Simulation summary

D024 TiPt<sub>3</sub>(0001) surface, 15.7 Å thick film / DFT-LDA / density of electronic states g(E) within roughly 0.2 eV on either side of the Fermi level 0.505 states/eV per atom
TlSbSe<sub>2</sub> (P1), neutral Sb<sub>Tl</sub> (site 1 of 2), 32-site supercell, all Δμ = 0 relative to the elemental phases / r²SCAN (remark: doubtful: it includes the strain energy of another functional's geometry) / formation enthalpy 1.85 eV
MgSnSi<sub>2</sub>O<sub>6</sub>, neutral Mg<sub>Si</sub> in a sheet, simulation box of 30 atoms / r²SCAN / thickness between the outermost atoms 3.522 Å / average outward movement of the atoms coordinating the defect site 0.185 Å / maximum host-atom displacement 0.217 Å
Mg<sub>14</sub>ZnGa (P-6m2), neutral v<sub>Mg</sub> (next to 12 Mg), 48-site supercell, all Δμ = 0 relative to the elemental phases / GGA-PBEsol (remark: doubtful) / formation enthalpy 0.67 eV